Computed values

## (101)-oriented alpha-cristobalite SiO₂ with 4.9 Q3 Si-OH surface sites per nm², band of the O-H stretch of hydrogen-bonded OH bonded to Si (one mode per cell) at the reacting site after the step O-SiMe3* + ZrCl4 → O-ZrCl3* + SiMe3Cl (earlier: SiMe3(NMe2) binds at O-H and loses NMe2 as HNMe2), 1.6 nm² cell
rev-vdW-DF2 results
remark: not checked against measurements; the product may have lower forms
IR band intensity per simulation cell (electric field along the surface normal): 120 km/mol